Q: What does r2SCAN+rVV10 give for the reaction Ni(hfac)2* → Ni(hfac)2(g) at the added Ni atom (originally bonded to 3 Ni) on adatom on Ni(111) (surface unit cell of 1.30 nm²) (remark: not checked against measurements; a structure isn't fully relaxed; another spin state is close in energy; crowded by its periodic images)?
A: The energy required for desorption of the etch product is 4.05 eV.

Task: estimate the PBE0-D3(BJ) result for the gas-phase reaction Nb(NEt2)5 + H2O → Nb(NEt2)4(OH) + HNEt2 (remark: not checked against measurements; the barrier from the reactants' complex may be much higher).
Answer: apparent enthalpy barrier of the single step at 298 K, relative to infinitely separated reactants 7.7 kJ/mol and activation entropy at 298 K and 1 bar for a single step, relative to separated reactants -167 J/(mol K)

Task: estimate the LC-ωPBE-D3(BJ)/SMD//B3LYP-D4 result for the aqueous cleavage of the Si-N bond of Si(SiH3)(NH2)2-NHSiH3 (a cluster model of silicon-rich nitride) by water (helped by H3PO4) (3 extra explicit H2O, [etchant] = 1 M, second alternative to the lowest path found, associative) (remark: this method missed its lab check; ωB97M-V's Si-N barriers are far below those from measured etch rates).
Answer: Δ‡G at 25 °C (greatest increase from the reactants or any preceding local minimum) 63.8 kJ/mol

Q: What does binary-encounter-Bethe (BEB) theory on Hartree-Fock orbitals with an ωB97M-V threshold give for gaseous TaH (name: tantalum monohydride) (remark: not checked against measurements; its ionization threshold is unsure; Hartree-Fock's electronic state may differ from DFT's; a ground state's spin is unsure)?
A: The ⟨σ_ion v⟩ for Maxwellian electrons at kT_e = 2 eV is 1e-15 m³/s, the ⟨σ_ion v⟩ for Maxwellian electrons at kT_e = 3 eV is 5.1e-15 m³/s, the ⟨σ_ion v⟩ for Maxwellian electrons at kT_e = 5 eV is 2.1e-14 m³/s and the ⟨σ_ion v⟩ for Maxwellian electrons at kT_e = 10 eV is 7.4e-14 m³/s.

Q: What does r2SCAN meta-GGA give for a-InGaZnO (In:Ga:Zn = 2:2:1) with one O atom replaced by N (3-fold O site, pre-defect distances 1.86/1.92 Å to Ga and 2.17 Å to In) (remark: a learned potential made the glass; not checked against measurements, and a related check on crystals missed; a single hole may be bound too weakly; one site in one model)?
A: The E_c − ε(+/0) is 1.11 eV, the E_c − ε(0/-) is 0.72 eV, the ε(+/0) − E_v is 0.28 eV and the ε(0/-) − E_v is 0.67 eV.

Q: What does HSE06 hybrid DFT give for O at an interstitial site in amorphous In-Ga-Zn oxide (In:Ga:Zn = 3:1:2 at. ratio) (site relaxing to a peroxide at q = 0, first O: d(O–In) = 2.12, 2.20 Å, second O: d(O–Zn) = 2.03 Å, d(O–In) = 2.19, 2.27 Å) (remark: a learned potential made the glass; not checked against measurements, and a related check on crystals missed; a single hole may be bound too weakly; one site in one model)?
A: The correlation energy U is -0.16 eV.

Q: What does r2SCAN meta-GGA give for a Zn atom (neighbours O at 1.89, 2.01, 2.07 and 2.14 Å; nearest metal Zn at 2.79 Å; 2.21 Å from the defect) at an O vacancy (charge +1; the missing O was bonded to 2 Ga and 1 Zn; nearest metals Ga at 1.7 Å, Ga at 1.7 Å, Zn at 2.2 Å, Zn at 2.7 Å and Zn at 3.6 Å) in amorphous Ga-Zn oxide (Ga:Zn = 1:2) (remark: not checked against measurements; a learned potential made the glass; the isotropic part lacks core polarization; this form is never the stable one in HSE06)?
A: The a_iso(⁶⁷Zn) is -6.3 MHz, the principal ⁶⁷Zn hyperfine coupling constant of smallest magnitude is -3.9 MHz, the ⁶⁷Zn hyperfine principal value (intermediate in magnitude) is -6.6 MHz and the principal ⁶⁷Zn hyperfine coupling constant of largest magnitude is -8.5 MHz.

Q: What does rev-vdW-DF2 give for the Si2H6 adsorbate on Ir(111) precovered with acetylacetonate (acac) at an areal density of 3.1 nm⁻² (1.61 nm² cell, acac: acetylacetonate) (remark: this method missed its lab check on clean surfaces; it may split as it lands; the layer has a lower arrangement that the search missed; the search may have missed a lower arrangement of the layer)?
A: The binding energy to the surface (negative if bound) is -0.31 eV.

Task: estimate the rev-vdW-DF2 result for the reaction of Al(CH3CH(CH2)CH3)3F* with TaF4* to form Al(CH3CH(CH2)CH3)2F* and Ta(CH3CH(CH2)CH3)F4* on aluminum-terminated Al3Ta(110) (remark: this method puts whole depositions too far uphill).
Answer: reaction energy for separately adsorbed reactants and products -0.22 eV

Task: estimate the r2SCAN meta-GGA result for an In atom (with a share of the trapped electrons; neighbours O at 2.12, 2.16 and 2.19 Å; nearest metal Zn at 2.78 Å; 2.99 Å from the defect) at interstitial H (charge -1; as a hydroxyl; nearest metals Zn at 2.5 Å, In at 2.6 Å, In at 2.8 Å, In at 2.9 Å and In at 2.9 Å) in amorphous indium zinc oxide with an atomic In:Zn ratio of 5:1 (remark: such values missed their lab check, which had only other elements; a learned potential made the glass; it may ionize in a larger cell; metals trap two of the electrons, and in HSE06 such forms are almost never as stable as charge +1; includes a lasting rearrangement of the glass).
Answer: C_Q (e²qQ/h) of ¹¹⁵In -254 MHz and EFG asymmetry parameter η 0.13

Q: What does HSE06//r2SCAN+rVV10 give for the reaction 1/2 H2(g) → H(surface) on Si(111), with one H on each top Si atom, after adsorbing 1.7 H per nm² (1.15 nm² cell) (remark: r2SCAN+rVV10 missed its lab check on metals; a rebuilt layer, which a real surface needn't reach)?
A: The avg. reaction energy, zero to current coverage is 0.30 eV.

Q: What does r2SCAN+rVV10 give for the reaction Ti-O + H2O → Ti-OH + H-O of one molecule with one Ti-O bond in SrTiO3 in non-crystalline form (at one 1.8 Å bond between the attacked Ti (bonded to 5 O) and the leaving O (bonded to 1 Ti and 3 Sr, at 94°, 105° and 156° to the bond), selected for its low transition state) (remark: this method missed its lab check on reaction energies; a learned potential made the glass; other bonds change too; the search is unsure in glasses with a metal; the molecule splits at another bond first; the attacked bond doesn't fully break)?
A: The ΔG of reaction at 25 °C, 1 bar per gas is -0.46 eV, the ΔG of reaction at 400 °C, 1 bar per gas is 0.17 eV and the ΔG of reaction at 900 °C, 1 bar per gas is 0.97 eV.

Task: estimate the HSE06 hybrid DFT result for a Fe_Si center in 3C-CSi in F-43m, no. 216 (charge-state-specific ground-state geometry) (remark: not checked against measurements).
Answer: ε(0/-) − E_v 0.99 eV, ∂(ε(0/-1) − E_VBM)/∂P 9 meV/GPa and d[E_C − ε(0/-1)]/dP -11 meV/GPa

Task: estimate the LAK on r2SCAN geometries result for an O atom (bonded to 2 In and 1 Zn; to 2 In, 1 Ga and 1 Zn without the defect; 3.66 Å from the defect) at interstitial H (charge -1; as a hydroxyl; nearest metals Ga at 2.4 Å, In at 2.6 Å, Ga at 2.7 Å, Zn at 2.8 Å and In at 3.3 Å) in am-InGaZnO4 (remark: such values missed their lab check; a learned potential made the glass; it may ionize in a larger cell; metals trap two of the electrons, and in HSE06 such forms are almost never as stable as charge +1).
Answer: electric quadrupole coupling constant C_Q of the O-17 nucleus 4.11 MHz

Q: What does PBEsol (partly with r2SCAN force constants) + T-matrix and Boltzmann transport give for O on As's site in zinc-blende AlAs in F-43m (charge -1, O relaxed off the site, no free-carrier scattering, 1e20 defects/cm³) (remark: the same calculation in r2SCAN missed its lab check on dopants that give free carriers)?
A: The κ_L (300 K, defect mass perturbation only) is 48.0 W/mK.

Q: What does r2SCAN meta-GGA give for chlorine solute at the Σ11[1-10](332) symmetrical tilt grain boundary in face-centered cubic copper (substituting for Cu on the boundary plane, one solute atom per 1.20 nm²) (remark: this method missed its lab check)?
A: The energy change on moving the solute from a substitutional site in bulk Cu to the segregation site is -0.81 eV.